RbTl4Br2Cl3 (space group Immm)
functional: HSEsol
net spin moment: 0.00 μB/atom